DFT results

HSE gives LiTlCl4 in P-42c a calculated bandgap energy of 3.61 eV.